DFT results

LDA predicts that a neutral Cu vacancy in CaAu10Cu2 [P-1] (26-atom cell) has a density of states within about 0.4 eV of the Fermi energy of 0.285 states/eV per atom.